1. MgO (Fm-3m), titanium–sodium defect pair (Ti_Mg–Na_Mg), charge 0, spin 1/2, about Cs symmetry, nucleus: Ti with 6 O at 1.98 to 2.12 Å, part of the defect and with the most spin: PBEsol on HSE06 geometries (remark: not checked against measurements) e²qQ/h of ⁴⁷Ti 32.2 MHz
2. monoclinic ZrO2, vacancy–titanium defect pair (Va_O–Ti_Zr), charge 0, spin 1, on the O site with 3 Zr at a mean 2.09 Å, about C1 symmetry, nucleus: Zr with 6 O at 2.03 to 2.26 Å, 3.39 Å from the atom with the most spin: r²SCAN on HSE06 geometries (remark: hardly checked against measurements for such a metal; the isotropic part lacks core polarization; in a test radical the isotropic part was over 25% off the all-electron value) ⁹¹Zr anisotropic hyperfine coupling constant b (A∥ = a + 2b) -4.53 MHz
3. TiAl (P4/mmm), L10 structure, [001] tensile test at P = −2 GPa (constant), other stresses relaxed, strain and stress counted from the hydrostatically loaded state: r2SCAN (remark: past the first instability in r2SCAN) strain perpendicular to both the pulling direction and [100] at 35% axial extension -5.1 %, strain perpendicular to both the pulling direction and [100] at 37.5% axial extension -5.2 %, strain perpendicular to both the pulling direction and [100] at 40% axial extension -5.3 %, strain perpendicular to both the pulling direction and [100] at 42.5% axial extension -5.4 %
4. vapor-phase conversion of ReF6 and SiCl4 into ReClF5 and SiCl3F by exchange of ligands: PW6B95-D3(BJ)//ωB97X-D3(BJ) (remark: not checked against measurements; strong spin-orbit coupling is left out) enthalpy of activation at 298 K (doublet pathway, from separated reactants) 112.0 kJ/mol
5. monoclinic HfO2, aluminum–aluminum defect pair (Al_Hf–Al_Hf), charge -1, spin 1/2, about C1 symmetry, nucleus: Al with 4 O at 1.84 to 1.88 Å, part of the defect, 2.62 Å from the atom with the most spin: HSE06 (remark: this charge is never the stable one) ²⁷Al quadrupolar coupling constant 10.0 MHz, quadrupole asymmetry parameter 0.23, net spin within the atom's Voronoi cell -0.007 electrons, integrated s spin density inside the atomic PAW sphere -0.002 electrons, spin-up minus spin-down p occupation in the atom's PAW sphere -0.003 electrons, d contribution to the site's PAW-sphere spin magnetisation -0.001 electrons
6. diamond cubic Si, bismuth–gold defect pair (Bi_Si–Au_Si), charge -1, spin 1/2, about C1 symmetry, nucleus: Si with 3 Si at 2.32 to 2.36 Å and 1 Au at 2.38 Å, with the most spin: PBEsol on HSE06 geometries net spin within the atom's Voronoi cell 0.149 electrons
7. a-InGaZnO4 with OH (reconstructed) + 1.7 HCl nm⁻², recoil ejection of GaCl from the surface, GaCl given 9.045 eV along the outward surface normal as one unit, bound by 3 Ga-O bonds, Ga 1.71 Å beneath the top atom, 1.16 nm² cell, T = 0 K, one MD run, leaving fragment counted as the kicked atoms and any ligands that stayed on them, without those that detached: r²SCAN molecular dynamics (remark: may be off, as the trajectory didn't conserve energy well; a learned potential made the glass) E⊥ of the departing fragment at 13.3 fs 7.81 eV, E⊥ of the departing fragment at 26.8 fs 5.72 eV, E⊥ of the departing fragment at 44.8 fs 3.29 eV, E⊥ of the departing fragment at 68.8 fs 1.82 eV, E⊥ of the departing fragment at 100.3 fs 1.00 eV, E⊥ of the departing fragment at 139.3 fs 0.83 eV
8. the gas-phase ion-pair formation e⁻ + Ta(NtBu)(NMe2)2 → Ta(NtBu)(NMe2)⁻ + NMe2⁺ (rearranged) + e⁻: B2GP-PLYP-D3(BJ)//ωB97X-D3(BJ) (remark: not checked against measurements) thermodynamic threshold (T = 0 K) 9.21 eV